Simulation summary

r²SCAN with spin–orbit coupling predicts that Rh2CrSi (space group I4/mmm) has a magnetic anisotropy energy density of -2.70 MJ/m³ and an E_MCA of -0.88 meV per magnetic atom.